Simulation summary

Within PBEsol, a neutral Ge vacancy in W2MoGe2Si4 in Fmm2 (27-atom cell, from the pure elements) is found to have a defect formation enthalpy ΔH<sub>f</sub> of 1.9 eV.
Within rev-vdW-DF2, the neutral V<sub>Cd</sub> defect in CdMgSSe in P3m1 (vs. pure elements, 36 atoms/cell) (remark: doubtful: it includes the strain energy of another functional's geometry) is found to have a defect formation enthalpy ΔH<sub>f</sub> of 3.2 eV.
Within revTPSS, a neutral Sn vacancy (next to 3 Ge and 1 Sn) in Sn3GeSi2 in P3m1 (24-atom cell, from the pure elements) (remark: doubtful: it includes the strain energy of another functional's geometry) is found to have a defect formation enthalpy ΔH<sub>f</sub> of 2.3 eV.
Within PBEsol, the neutral V<sub>C</sub> defect in CMoNTa in P-6m2 (vs. pure elements, 32 atoms/cell) is found to have a defect formation enthalpy ΔH<sub>f</sub> of 1.5 eV.
A neutral Ga-on-Al antisite (site 2 of 5) in GaAl5N6 in Cm (36-atom cell, from the pure elements) was studied in PBE+D3(BJ) (remark: doubtful: it includes the strain energy of another functional's geometry), where its defect formation enthalpy ΔH<sub>f</sub> equals 1.9 eV.
The neutral Ba<sub>Nb</sub> defect in BaNb<sub>2</sub>O<sub>6</sub>Sr in P4/mmm (vs. pure elements, 30 atoms/cell) was studied in SevenNet-l3i5 (machine-learned potential), where its defect formation enthalpy ΔH<sub>f</sub> equals 1.8 eV.
The neutral V<sub>O</sub> defect (site 4 of 4) in Ba<sub>3</sub>O<sub>9</sub>TaTi<sub>2</sub> in P4/mmm (vs. pure elements, 30 atoms/cell) was studied in LDA (remark: doubtful: it includes the strain energy of another functional's geometry), where its defect formation enthalpy ΔH<sub>f</sub> equals 6.6 eV.
The neutral V<sub>Mg</sub> defect (10-fold site) in Mg<sub>3</sub>N<sub>4</sub>Sr<sub>3</sub> in P2/m (vs. pure elements, 30 atoms/cell) was studied in PET-OMat-S (machine-learned potential), where its defect formation enthalpy ΔH<sub>f</sub> equals 3.3 eV.
The neutral V<sub>Ge</sub> defect (next to 4 Si) in GeSi<sub>2</sub> in P3m1 (36-atom cell, Ge-rich growth conditions) was studied in PBE (remark: doubtful: it includes the strain energy of another functional's geometry), where its defect formation enthalpy ΔH<sub>f</sub> equals 1.2 eV.
The neutral V<sub>Sb</sub> defect in AlAs<sub>3</sub>GaIn<sub>2</sub>Sb in Pm (vs. pure elements, 32 atoms/cell) was studied in RPBE (remark: doubtful: it includes the strain energy of another functional's geometry), where its defect formation enthalpy ΔH<sub>f</sub> equals 1.1 eV.
The neutral V<sub>P</sub> defect in PW in P-6m2 (36-atom cell, W-rich growth conditions) was studied in PBE, where its defect formation enthalpy ΔH<sub>f</sub> equals 1.8 eV.
The neutral Al<sub>Ga</sub> defect (site 1 of 3) in AlGa<sub>3</sub>O<sub>6</sub> in Cm (vs. pure elements, 30 atoms/cell) was studied in PBE, where its defect formation enthalpy ΔH<sub>f</sub> equals -3.0 eV.
Within SevenNet-0 (machine-learned potential), the neutral Al<sub>Ti</sub> defect in Al<sub>4</sub>Ti in Immm (35-atom cell, Al-rich growth conditions) is found to have a defect formation enthalpy ΔH<sub>f</sub> of -0.6 eV.
Within r2SCAN, the neutral V<sub>O</sub> defect (next to 2 Ir and 1 W) in IrO<sub>5</sub>W in Amm2 (vs. pure elements, 28 atoms/cell) is found to have a defect formation enthalpy ΔH<sub>f</sub> of 2.6 eV.
The neutral V<sub>Cu</sub> defect in CuFeO<sub>6</sub>Ti<sub>2</sub> in R3 (vs. pure elements, 40 atoms/cell) was studied in PBEsol, where its defect formation enthalpy ΔH<sub>f</sub> equals 0.3 eV.
Within r2SCAN+rVV10, the neutral V<sub>Mo</sub> defect in MoSSe<sub>3</sub>W in P3m1 (vs. pure elements, 24 atoms/cell) (remark: doubtful: it includes the strain energy of another functional's geometry) is found to have a defect formation enthalpy ΔH<sub>f</sub> of 5.5 eV.
A neutral Ge vacancy (next to 1 Ge and 3 Si) in SiGe in R3m (under +0.5% of biaxial strain in the (0001) plane ({111} on the underlying cubic axes), 32-atom cell, Si-rich) was studied in MACE-MPA-0 (machine-learned potential), where its defect formation enthalpy ΔH<sub>f</sub> equals 2.4 eV.
The neutral V<sub>N</sub> defect in AlN in R-3m (+0.8% biaxial (111) strain, 32-atom supercell, N-rich conditions) was studied in vdW-DF (remark: doubtful: the cell isn't fully relaxed), where its defect formation enthalpy ΔH<sub>f</sub> equals 6.9 eV.
Within PBE, the neutral Cu<sub>i</sub> defect in GeN<sub>4</sub>Si<sub>2</sub> in P2<sub>1</sub>/m (vs. pure elements, 28 atoms/cell) (remark: doubtful: it includes the strain energy of another functional's geometry) is found to have a defect formation enthalpy ΔH<sub>f</sub> of 4.0 eV.
Within PBE, a neutral Al vacancy (next to 8 Al, 2 Nb and 2 Ta) in TaNbAl6 in C2/m (24-atom cell, from the pure elements) (remark: doubtful: it includes the strain energy of another functional's geometry) is found to have a defect formation enthalpy ΔH<sub>f</sub> of 2.1 eV.
Within r2SCAN, the neutral V<sub>Na</sub> defect in O3-type CrNaS<sub>2</sub> (vs. pure elements, 28 atoms/cell) is found to have a defect formation enthalpy ΔH<sub>f</sub> of 2.9 eV.
Within r2SCAN, the neutral V<sub>Mg</sub> defect in normal spinel Al<sub>2</sub>MgO<sub>4</sub> (vs. pure elements, 28 atoms/cell) is found to have a defect formation enthalpy ΔH<sub>f</sub> of 9.3 eV.
Within MACE-MPA-0+D3(BJ) (machine-learned potential), the neutral Se<sub>S</sub> defect (site 1 of 3) in Ga<sub>8</sub>S<sub>3</sub>Se<sub>5</sub> in P3m1 (vs. pure elements, 48 atoms/cell) is found to have a defect formation enthalpy ΔH<sub>f</sub> of 0.2 eV.
Within PBEsol, the neutral O<sub>i</sub> defect in Fe in Fm-3m (vs. pure elements, 27 atoms/cell) (remark: doubtful: the cells may be in different spin or electronic states, so their differences needn't come from the stated change) is found to have a defect formation enthalpy ΔH<sub>f</sub> of -0.7 eV.
Within PET-MAD-S 1.6 (machine-learned potential), a neutral Cu-on-Au antisite in L12 Cu3Au in Pm-3m (32-atom cell, Cu-rich) is found to have a defect formation enthalpy ΔH<sub>f</sub> of 0.2 eV.
Within PBE, the neutral Au<sub>Sn</sub> defect in Au<sub>5</sub>Sn in R32 (24-atom cell, Sn-rich growth conditions) (remark: doubtful) is found to have a defect formation enthalpy ΔH<sub>f</sub> of 0.6 eV.
Within PBEsol, the neutral H<sub>i</sub> defect in AlTc<sub>2</sub> in I4/mmm (27-atom cell, Al-rich growth conditions) is found to have a defect formation enthalpy ΔH<sub>f</sub> of 0.5 eV.
The neutral V<sub>Al</sub> defect in 211 MAX phase AlCTi<sub>2</sub> (vs. pure elements, 32 atoms/cell) was studied in SevenNet-l3i5 (machine-learned potential), where its defect formation enthalpy ΔH<sub>f</sub> equals 2.4 eV.
Within PBEsol, the neutral V<sub>O</sub> defect (site 1 of 3) in Cr<sub>3</sub>O<sub>8</sub>W in Cmmm (vs. pure elements, 24 atoms/cell) is found to have a defect formation enthalpy ΔH<sub>f</sub> of 4.4 eV.
A neutral O interstitial in galena (PbS) in Fm-3m (32-atom cell, S-rich) was studied in PBEsol, where its defect formation enthalpy ΔH<sub>f</sub> equals -0.3 eV.
Within PBE, the neutral V<sub>In</sub> defect in cubic spinel CdIn<sub>2</sub>O<sub>4</sub> (vs. pure elements, 28 atoms/cell) (remark: doubtful: it includes the strain energy of another functional's geometry) is found to have a defect formation enthalpy ΔH<sub>f</sub> of 8.3 eV.
Within MACE-MPA-0 (machine-learned potential), the neutral V<sub>S</sub> defect in α-NaFeO2-type BiKS<sub>2</sub> (vs. pure elements, 28 atoms/cell) is found to have a defect formation enthalpy ΔH<sub>f</sub> of 2.3 eV.